Relaxed structures from a DFT study of these cases:
- atomic Cl on the Al-terminated NiAl(100) surface; 1.5 Cl atoms/nm²
- subsurface interstitial Cl under the Al-terminated NiAl(100) surface; 1.5 Cl atoms/nm²

They can include metastable forms, forms that only their symmetry keeps from distorting, and reference structures, such as a clean host or a free molecule. Many lattices were held, and may come from another functional. Learned potentials proposed many of the starting structures, and made any amorphous part.

A slab (40 Al, 1 Cl and 32 Ni atoms), relaxed in rev-vdW-DF2 with the first 24 atoms held:
73
Lattice="8.1419 0 0 0 8.1419 0 0 0 25" pbc="T T F"
Al 2.035 0 5.5
Al 6.106 0 5.5
Al 0 2.035 5.5
Al 4.071 2.035 5.5
Al 2.035 4.071 5.5
Al 6.106 4.071 5.5
Al 0 6.106 5.5
Al 4.071 6.106 5.5
Ni 0 0 6.939
Ni 4.071 0 6.939
Ni 2.035 2.035 6.939
Ni 6.106 2.035 6.939
Ni 0 4.071 6.939
Ni 4.071 4.071 6.939
Ni 2.035 6.106 6.939
Ni 6.106 6.106 6.939
Al 2.035 0 8.379
Al 6.106 0 8.379
Al 0 2.035 8.379
Al 4.071 2.035 8.379
Al 2.035 4.071 8.379
Al 6.106 4.071 8.379
Al 0 6.106 8.379
Al 4.071 6.106 8.379
Ni 0.002 0 9.829
Ni 4.069 0 9.829
Ni 2.035 2.034 9.829
Ni 6.106 2.033 9.841
Ni 0.002 4.071 9.841
Ni 4.069 4.071 9.84
Ni 2.036 6.108 9.829
Ni 6.107 6.108 9.841
Al 2.035 0 11.26
Al 6.106 0 11.259
Al 0.004 2.032 11.259
Al 4.067 2.032 11.258
Al 2.035 4.071 11.259
Al 6.106 4.07 11.258
Al 0.004 6.11 11.258
Al 4.067 6.11 11.258
Ni 0.009 0 12.689
Ni 4.062 0 12.688
Ni 2.035 2.027 12.689
Ni 6.106 2.025 12.672
Ni 0.01 4.071 12.673
Ni 4.061 4.071 12.673
Ni 2.036 6.115 12.689
Ni 6.107 6.116 12.673
Al 6.106 0 14.138
Al 0.014 2.022 14.127
Al 4.057 2.022 14.127
Al 2.036 4.071 14.138
Al 6.106 4.07 14.098
Al 0.014 6.12 14.127
Al 4.057 6.12 14.127
Al 2.036 0.001 14.165
Ni 6.107 2.049 15.562
Ni 4.084 4.072 15.561
Ni 8.128 4.071 15.56
Ni 6.106 6.092 15.56
Ni 0.033 0.001 15.716
Ni 4.039 0.001 15.716
Ni 2.036 2.004 15.715
Ni 2.036 6.14 15.715
Al 6.107 -0.001 16.965
Al 4.115 2.08 16.958
Al 8.099 2.081 16.957
Al 2.035 4.072 16.966
Al 6.107 4.071 16.974
Al 4.115 6.063 16.958
Al 8.099 6.063 16.957
Al 2.036 0.001 17.141
Cl 2.035 0 19.317

A slab (40 Al, 1 Cl and 32 Ni atoms), relaxed in rev-vdW-DF2 with the first 24 atoms held:
73
Lattice="8.1419 0 0 0 8.1419 0 0 0 25" pbc="T T F"
Al 2.035 0 5.5
Al 6.106 0 5.5
Al 0 2.035 5.5
Al 4.071 2.035 5.5
Al 2.035 4.071 5.5
Al 6.106 4.071 5.5
Al 0 6.106 5.5
Al 4.071 6.106 5.5
Ni 0 0 6.939
Ni 4.071 0 6.939
Ni 2.035 2.035 6.939
Ni 6.106 2.035 6.939
Ni 0 4.071 6.939
Ni 4.071 4.071 6.939
Ni 2.035 6.106 6.939
Ni 6.106 6.106 6.939
Al 2.035 0 8.379
Al 6.106 0 8.379
Al 0 2.035 8.379
Al 4.071 2.035 8.379
Al 2.035 4.071 8.379
Al 6.106 4.071 8.379
Al 0 6.106 8.379
Al 4.071 6.106 8.379
Ni 4.07 0 9.832
Ni 2.039 2.033 9.832
Ni 6.107 2.036 9.842
Ni 0 4.071 9.842
Ni 4.067 4.073 9.832
Ni 2.036 6.107 9.832
Ni 6.104 6.11 9.832
Ni 0.002 8.138 9.832
Al 6.104 0.004 11.259
Al 0.005 2.03 11.256
Al 4.075 2.034 11.259
Al 2.032 4.073 11.26
Al 6.101 4.076 11.256
Al 0.002 6.103 11.259
Al 4.064 6.113 11.26
Al 2.042 8.135 11.26
Ni 4.075 0.004 12.711
Ni 2.046 2.03 12.668
Ni 6.113 2.042 12.677
Ni 4.059 4.076 12.669
Ni 8.134 4.064 12.677
Ni 2.031 6.102 12.712
Ni 6.101 6.117 12.668
Ni 0.005 8.13 12.668
Al 2.028 0.007 14.13
Al 0.032 2.002 14.119
Al 4.067 2.06 14.133
Al 2.038 4.046 14.134
Al 6.073 4.104 14.119
Al 4.078 6.099 14.13
Al 8.116 6.109 14.134
Al 6.131 8.138 14.133
Ni 6.145 2.074 15.519
Ni 8.1 4.029 15.52
Ni 2.038 6.109 15.589
Ni 4.068 8.14 15.59
Ni 2.061 1.998 15.716
Ni 4.042 4.108 15.716
Ni 6.069 6.133 15.717
Ni 0.037 8.113 15.716
Al 6.107 0.072 16.956
Al 4.141 2.036 16.956
Al 8.126 2.048 16.982
Al 1.961 4.069 16.956
Al 6.118 4.055 16.982
Al 8.141 6.032 16.956
Al 4.035 6.141 17.015
Al 2.07 8.106 17.014
Cl 3.054 7.124 18.981

A slab (40 Al, 1 Cl and 32 Ni atoms), relaxed in rev-vdW-DF2 with the first 24 atoms held:
73
Lattice="8.1419 0 0 0 8.1419 0 0 0 25" pbc="T T F"
Al 2.035 0 5.5
Al 6.106 0 5.5
Al 0 2.035 5.5
Al 4.071 2.035 5.5
Al 2.035 4.071 5.5
Al 6.106 4.071 5.5
Al 0 6.106 5.5
Al 4.071 6.106 5.5
Ni 0 0 6.939
Ni 4.071 0 6.939
Ni 2.035 2.035 6.939
Ni 6.106 2.035 6.939
Ni 0 4.071 6.939
Ni 4.071 4.071 6.939
Ni 2.035 6.106 6.939
Ni 6.106 6.106 6.939
Al 2.035 0 8.379
Al 6.106 0 8.379
Al 0 2.035 8.379
Al 4.071 2.035 8.379
Al 2.035 4.071 8.379
Al 6.106 4.071 8.379
Al 0 6.106 8.379
Al 4.071 6.106 8.379
Ni 8.135 0.006 9.832
Ni 2.043 2.029 9.832
Ni 0.003 4.074 9.835
Ni 4.077 4.064 9.832
Ni 2.032 6.103 9.835
Ni 6.099 6.114 9.832
Ni 4.071 0 9.852
Ni 6.106 2.036 9.852
Al 2.049 4.056 11.248
Al 8.127 6.121 11.248
Al 6.101 0.005 11.277
Al 0.01 2.045 11.258
Al 4.076 2.031 11.277
Al 6.115 4.081 11.258
Al 4.061 6.097 11.258
Al 2.026 8.132 11.258
Ni 0.003 0.027 12.703
Ni 2.033 2.007 12.703
Ni 6.136 2.066 12.685
Ni 0.036 4.107 12.666
Ni 4.098 4.075 12.703
Ni 1.999 6.07 12.665
Ni 6.078 6.105 12.703
Ni 4.042 8.114 12.685
Al 6.087 0.021 14.137
Al 4.091 2.017 14.137
Al 2.125 3.98 14.132
Al 8.051 6.196 14.133
Al 0.035 2.097 14.156
Al 6.168 4.107 14.156
Al 4.008 6.072 14.156
Al 2 8.08 14.156
Ni 6.138 2.069 15.537
Ni 4.038 8.111 15.536
Ni 8.055 0.172 15.659
Ni 2.121 1.864 15.656
Ni 4.243 3.986 15.657
Ni 5.935 6.195 15.657
Cl 1.021 5.09 15.83
Al 6.004 0.103 17.011
Al 4.17 1.938 17.012
Al 0.045 2.195 17.017
Al 6.263 4.117 17.017
Al 3.914 6.063 17.018
Al 1.992 7.987 17.018
Al 2.404 3.702 17.684
Al 7.773 6.477 17.67
Ni 0.122 4.196 18.295
Ni 1.912 5.986 18.294

A slab (40 Al, 1 Cl and 32 Ni atoms), relaxed in rev-vdW-DF2 with the first 24 atoms held:
73
Lattice="8.1419 0 0 0 8.1419 0 0 0 25" pbc="T T F"
Al 2.035 0 5.5
Al 6.106 0 5.5
Al 0 2.035 5.5
Al 4.071 2.035 5.5
Al 2.035 4.071 5.5
Al 6.106 4.071 5.5
Al 0 6.106 5.5
Al 4.071 6.106 5.5
Ni 0 0 6.939
Ni 4.071 0 6.939
Ni 2.035 2.035 6.939
Ni 6.106 2.035 6.939
Ni 0 4.071 6.939
Ni 4.071 4.071 6.939
Ni 2.035 6.106 6.939
Ni 6.106 6.106 6.939
Al 2.035 0 8.379
Al 6.106 0 8.379
Al 0 2.035 8.379
Al 4.071 2.035 8.379
Al 2.035 4.071 8.379
Al 6.106 4.071 8.379
Al 0 6.106 8.379
Al 4.071 6.106 8.379
Ni 4.074 0.038 9.845
Ni 2.047 2.034 9.829
Ni 0.007 3.976 9.832
Ni 4.077 4.083 9.831
Ni 0.009 8.102 9.827
Ni 6.101 2.03 9.852
Ni 2.025 6.156 9.874
Ni 6.078 6.157 9.886
Al 8.113 5.954 11.106
Al 0.013 2.002 11.244
Al 6.107 0.046 11.332
Al 2.044 0.063 11.316
Al 4.062 2.05 11.305
Al 2.049 4.061 11.279
Al 6.116 4.068 11.293
Al 4.04 6.13 11.266
Ni 4.067 4.05 12.742
Ni 5.901 6.095 12.699
Ni 4.006 0.023 12.785
Ni 2.12 2.137 12.836
Ni 6.022 2.09 12.755
Ni 0.078 3.896 12.791
Ni 2.222 5.979 12.801
Cl 0.199 6.962 13.136
Ni 8.103 0.929 13.321
Al 6.092 4.103 14.126
Al 6.028 0.015 14.253
Al 4.123 2.09 14.333
Al 4.088 6.178 14.334
Al 2.132 0.217 14.454
Al 2.332 4.123 14.483
Al 0.296 2.561 14.841
Al 0.09 5.461 14.879
Ni 6.244 1.975 15.598
Ni 6.104 6.209 15.721
Ni 8.133 0.045 15.841
Ni 4.135 0.098 15.885
Ni 4.406 4.137 15.89
Ni 2.195 6.189 15.965
Ni 2.424 2.257 16.241
Ni 0.775 4.087 16.767
Al 6.561 4.097 16.902
Al 2.106 0.086 17.208
Al 6.209 0.025 17.282
Al 4.534 2.079 17.332
Al 4.301 6.247 17.328
Al 0.085 1.932 17.409
Al 0.088 6.295 17.385
Al 2.828 4.189 17.791

A slab (40 Al, 1 Cl and 32 Ni atoms), relaxed in rev-vdW-DF2 with the first 24 atoms held:
73
Lattice="8.1419 0 0 0 8.1419 0 0 0 25" pbc="T T F"
Al 2.035 0 5.5
Al 6.106 0 5.5
Al 0 2.035 5.5
Al 4.071 2.035 5.5
Al 2.035 4.071 5.5
Al 6.106 4.071 5.5
Al 0 6.106 5.5
Al 4.071 6.106 5.5
Ni 0 0 6.939
Ni 4.071 0 6.939
Ni 2.035 2.035 6.939
Ni 6.106 2.035 6.939
Ni 0 4.071 6.939
Ni 4.071 4.071 6.939
Ni 2.035 6.106 6.939
Ni 6.106 6.106 6.939
Al 2.035 0 8.379
Al 6.106 0 8.379
Al 0 2.035 8.379
Al 4.071 2.035 8.379
Al 2.035 4.071 8.379
Al 6.106 4.071 8.379
Al 0 6.106 8.379
Al 4.071 6.106 8.379
Ni 0.003 0.004 9.846
Ni 6.104 2.034 9.835
Ni 4.069 4.077 9.832
Ni 8.14 4.067 9.834
Ni 2.046 6.115 9.824
Ni 6.096 6.11 9.833
Ni 4.064 8.138 9.829
Ni 2.038 2.031 9.851
Al 0.018 6.112 11.242
Al 2.038 0 11.3
Al 6.094 0.003 11.268
Al 0.005 2.028 11.278
Al 4.067 2.02 11.262
Al 2.037 4.077 11.262
Al 6.103 4.067 11.255
Al 4.057 6.123 11.299
Ni 4.052 4.013 12.644
Ni 6.177 6.119 12.621
Ni 4.076 0.023 12.726
Ni 6.088 2.04 12.687
Ni 2.054 2.06 12.712
Ni -0.001 4.09 12.657
Ni 2.009 6.093 12.688
Ni 8.12 8.122 12.705
Al 0.045 1.987 14.116
Al 8.106 6.091 14.131
Al 4.086 2.087 14.174
Al 6.283 3.913 14.177
Al 2.023 4.126 14.175
Al 2.096 8.044 14.197
Al 6.067 8.14 14.17
Cl 4.719 5.457 14.654
Ni 2.026 2.046 15.544
Ni 8.112 8.14 15.593
Ni 4.051 0.28 15.683
Ni 6.203 2.001 15.661
Ni 0.03 3.979 15.672
Ni 1.657 6.107 15.78
Al 3.838 6.128 16.789
Al 6.104 0.024 17.047
Al 0.086 1.976 17.031
Al 2.073 4.041 17.023
Al 7.802 6.09 17.003
Al 1.999 0.029 17.066
Al 4.06 2.164 17.143
Al 6.224 3.931 17.235
Ni 4.114 4.269 18.206
Ni 5.711 6.148 18.198
Al 4.098 7.908 18.776

A slab (40 Al, 1 Cl and 32 Ni atoms), relaxed in rev-vdW-DF2 with the first 24 atoms held:
73
Lattice="8.1419 0 0 0 8.1419 0 0 0 25" pbc="T T F"
Al 2.035 0 5.5
Al 6.106 0 5.5
Al 0 2.035 5.5
Al 4.071 2.035 5.5
Al 2.035 4.071 5.5
Al 6.106 4.071 5.5
Al 0 6.106 5.5
Al 4.071 6.106 5.5
Ni 0 0 6.939
Ni 4.071 0 6.939
Ni 2.035 2.035 6.939
Ni 6.106 2.035 6.939
Ni 0 4.071 6.939
Ni 4.071 4.071 6.939
Ni 2.035 6.106 6.939
Ni 6.106 6.106 6.939
Al 2.035 0 8.379
Al 6.106 0 8.379
Al 0 2.035 8.379
Al 4.071 2.035 8.379
Al 2.035 4.071 8.379
Al 6.106 4.071 8.379
Al 0 6.106 8.379
Al 4.071 6.106 8.379
Ni 0.012 0 9.838
Ni 4.083 0 9.827
Ni 2.037 2.035 9.84
Ni 6.102 2.034 9.838
Ni 4.06 4.071 9.842
Ni 8.134 4.071 9.829
Ni 2.037 6.107 9.84
Ni 6.102 6.108 9.837
Al 2.065 0 11.249
Al 6.133 0 11.255
Al 4.062 2.032 11.274
Al 8.139 2.034 11.258
Al 2.019 4.071 11.264
Al 6.083 4.071 11.257
Al 4.062 6.11 11.274
Al 8.139 6.108 11.258
Ni 0.043 0 12.704
Ni 4.171 0 12.709
Ni 2.004 2.028 12.715
Ni 6.103 2.031 12.687
Ni 4.045 4.071 12.686
Ni 8.086 4.071 12.653
Ni 2.004 6.114 12.715
Ni 6.103 6.111 12.687
Al 2.14 0 14.038
Al 1.983 4.071 14.097
Al 6.078 4.071 14.141
Al 6.221 0 14.18
Al 4.078 2.029 14.161
Al 8.097 2.059 14.161
Al 4.079 6.114 14.16
Al 8.097 6.083 14.162
Ni 2.013 2.16 15.507
Ni 2.013 5.983 15.505
Ni 4.317 0.001 15.614
Ni 6.093 2.086 15.642
Ni 4.022 4.072 15.598
Ni 6.092 6.056 15.643
Ni 8.063 4.071 15.706
Cl 1.258 -0.001 16.294
Al 6.274 0 17.039
Al 4.018 2.019 17.048
Al 2.009 4.072 16.999
Al 5.94 4.071 17.048
Al 4.016 6.126 17.048
Al 7.999 2.199 17.361
Al 8.001 5.943 17.362
Ni 0.111 0 18.34
Al 2.679 0.005 18.397

A slab (40 Al, 1 Cl and 32 Ni atoms), relaxed in rev-vdW-DF2 with the first 24 atoms held:
73
Lattice="8.1419 0 0 0 8.1419 0 0 0 25" pbc="T T F"
Al 2.035 0 5.5
Al 6.106 0 5.5
Al 0 2.035 5.5
Al 4.071 2.035 5.5
Al 2.035 4.071 5.5
Al 6.106 4.071 5.5
Al 0 6.106 5.5
Al 4.071 6.106 5.5
Ni 0 0 6.939
Ni 4.071 0 6.939
Ni 2.035 2.035 6.939
Ni 6.106 2.035 6.939
Ni 0 4.071 6.939
Ni 4.071 4.071 6.939
Ni 2.035 6.106 6.939
Ni 6.106 6.106 6.939
Al 2.035 0 8.379
Al 6.106 0 8.379
Al 0 2.035 8.379
Al 4.071 2.035 8.379
Al 2.035 4.071 8.379
Al 6.106 4.071 8.379
Al 0 6.106 8.379
Al 4.071 6.106 8.379
Ni 3.977 0.007 9.831
Ni 8.101 0.008 9.827
Ni 2.036 2.047 9.829
Ni 0.038 4.075 9.843
Ni 4.083 4.078 9.833
Ni 6.153 2.025 9.871
Ni 2.033 6.102 9.851
Ni 6.156 6.08 9.888
Al 5.952 8.117 11.11
Al 2.002 0.012 11.242
Al 0.061 2.044 11.312
Al 4.062 2.048 11.281
Al 6.131 4.039 11.265
Al 2.051 4.064 11.303
Al 0.049 6.106 11.33
Al 4.071 6.12 11.297
Ni 4.053 4.069 12.743
Ni 6.106 5.897 12.701
Ni 3.884 0.089 12.807
Ni 2.131 2.124 12.828
Ni 5.986 2.218 12.797
Ni 0.025 4.003 12.786
Ni 2.094 6.02 12.756
Cl 6.968 0.193 13.141
Ni 0.938 8.102 13.325
Al 4.112 6.097 14.122
Al 2.093 4.117 14.331
Al 6.181 4.083 14.336
Al 0.025 6.023 14.256
Al 0.215 2.13 14.453
Al 4.121 2.323 14.473
Al 5.462 0.095 14.881
Al 2.556 0.291 14.864
Ni 1.99 6.226 15.6
Ni 6.215 6.106 15.715
Ni 0.078 8.129 15.844
Ni 0.104 4.133 15.891
Ni 4.137 4.402 15.873
Ni 6.177 2.205 15.984
Ni 2.261 2.417 16.25
Ni 4.093 0.77 16.778
Al 4.109 6.553 16.905
Al 0.088 2.102 17.206
Al 6.249 4.315 17.329
Al 2.09 4.528 17.341
Al 0.035 6.206 17.286
Al 1.945 0.074 17.44
Al 6.308 0.082 17.373
Al 4.199 2.831 17.787

A slab (40 Al, 1 Cl and 32 Ni atoms), relaxed in rev-vdW-DF2 with the first 24 atoms held:
73
Lattice="8.1419 0 0 0 8.1419 0 0 0 25" pbc="T T F"
Al 2.035 0 5.5
Al 6.106 0 5.5
Al 0 2.035 5.5
Al 4.071 2.035 5.5
Al 2.035 4.071 5.5
Al 6.106 4.071 5.5
Al 0 6.106 5.5
Al 4.071 6.106 5.5
Ni 0 0 6.939
Ni 4.071 0 6.939
Ni 2.035 2.035 6.939
Ni 6.106 2.035 6.939
Ni 0 4.071 6.939
Ni 4.071 4.071 6.939
Ni 2.035 6.106 6.939
Ni 6.106 6.106 6.939
Al 2.035 0 8.379
Al 6.106 0 8.379
Al 0 2.035 8.379
Al 4.071 2.035 8.379
Al 2.035 4.071 8.379
Al 6.106 4.071 8.379
Al 0 6.106 8.379
Al 4.071 6.106 8.379
Ni 0.007 0 9.828
Ni 2.042 2.025 9.839
Ni 6.105 2.024 9.822
Ni 4.061 4.067 9.838
Ni 8.129 4.085 9.84
Ni 6.095 6.123 9.829
Ni 4.087 8.125 9.82
Ni 2.036 6.116 9.863
Al 8.138 2.041 11.245
Al 6.092 4.086 11.24
Al 4.084 1.976 11.253
Al 2.01 4.078 11.253
Al 4.07 6.124 11.281
Al 8.117 6.13 11.271
Al 2.08 8.138 11.277
Al 6.128 8.138 11.32
Ni 2.045 2.036 12.634
Ni 6.107 2.069 12.624
Ni 4.055 4.008 12.61
Ni 0.058 0.035 12.678
Ni 8.078 4.105 12.682
Ni 1.99 6.116 12.686
Ni 6.088 6.099 12.712
Ni 4.217 8.124 12.877
Al 2.137 0.027 14.103
Al 0.021 2.051 14.087
Al 4.026 2.082 14.129
Al 6.064 3.988 14.127
Al 1.999 4.067 14.083
Al 4.055 5.937 14.083
Al 8.011 6.195 14.165
Ni 8.131 4.099 15.493
Ni 1.989 6.094 15.468
Ni 0.363 0.012 15.597
Ni 1.955 2.142 15.623
Ni 3.952 4.011 15.644
Al 4.577 7.908 15.609
Cl 6.518 0.975 15.714
Ni 5.97 5.765 15.713
Al 0.008 6.043 16.933
Al 6.139 3.79 17.003
Al 1.928 4.183 16.997
Al 2.124 8.06 17.09
Al 3.825 2.217 17.315
Al 4.004 5.897 17.271
Al 0.22 2.121 17.378
Ni 6.084 1.626 17.923
Ni 4.238 8.13 17.982
Al 6.42 7.368 18.236

A slab (40 Al, 1 Cl and 32 Ni atoms), relaxed in rev-vdW-DF2 with the first 24 atoms held:
73
Lattice="8.1419 0 0 0 8.1419 0 0 0 25" pbc="T T F"
Al 2.035 0 5.5
Al 6.106 0 5.5
Al 0 2.035 5.5
Al 4.071 2.035 5.5
Al 2.035 4.071 5.5
Al 6.106 4.071 5.5
Al 0 6.106 5.5
Al 4.071 6.106 5.5
Ni 0 0 6.939
Ni 4.071 0 6.939
Ni 2.035 2.035 6.939
Ni 6.106 2.035 6.939
Ni 0 4.071 6.939
Ni 4.071 4.071 6.939
Ni 2.035 6.106 6.939
Ni 6.106 6.106 6.939
Al 2.035 0 8.379
Al 6.106 0 8.379
Al 0 2.035 8.379
Al 4.071 2.035 8.379
Al 2.035 4.071 8.379
Al 6.106 4.071 8.379
Al 0 6.106 8.379
Al 4.071 6.106 8.379
Ni 4.08 0.006 9.837
Ni 8.131 0.002 9.829
Ni 2.03 2.037 9.835
Ni 6.109 2.03 9.828
Ni 0.005 4.066 9.849
Ni 4.075 4.067 9.833
Ni 2.036 6.105 9.847
Ni 6.115 6.111 9.824
Al 2.014 0.007 11.258
Al 6.111 0.001 11.306
Al 4.066 2.035 11.264
Al 8.135 2.024 11.283
Al 2.039 4.069 11.274
Al 6.12 4.07 11.252
Al 0.008 6.107 11.277
Al 4.084 6.114 11.252
Ni 4.005 8.139 12.64
Ni 2.032 2.022 12.725
Ni 6.086 2.102 12.684
Ni 0.018 4.064 12.693
Ni 4.089 4.081 12.654
Ni 2.066 6.126 12.689
Ni 6.115 6.055 12.665
Ni 8.137 8.125 12.687
Al 2.013 0.004 14.149
Al 2.014 4.094 14.13
Al 4.106 6.045 14.138
Al 8.099 1.942 14.165
Al 3.99 2.18 14.174
Al 6.113 4.085 14.156
Al 8.105 6.143 14.176
Cl 5.202 0.181 14.738
Ni 2.128 6.099 15.543
Ni 1.977 2.1 15.639
Ni 6.11 2.136 15.633
Ni 0.015 3.976 15.568
Ni 4.071 4.158 15.728
Ni 6.235 5.872 15.823
Ni 0.251 8.063 15.809
Al 2.31 0.019 16.98
Al 2.002 4.118 17.023
Al 0.162 5.994 17.024
Al 0.001 1.992 17.092
Al 3.978 2.184 17.137
Al 4.136 6.207 17.068
Al 6.168 3.981 17.189
Al 6.39 7.963 17.18
Ni 4.352 0.172 18.246
Al 6.027 1.872 18.805
